Calculated properties

Au1 Fr1 (space group Pm-3m)
functional: r2SCAN
centre of the filled Au d states: -2.06 eV